Computed values

Compound; Symmetry; Theory; ΔHf [eV/atom]
hexagonal KLiS; P63/mmc, no. 194; r²SCAN; -1.39